r2SCAN+rVV10 with HSE06 band edges predicts that P on S's site in 2H-SnS2 [P-3m1] (remark: further charges may be stable) has a full width at half maximum of the emission band at 300 K for electron capture at charge 0 of 0.36 eV.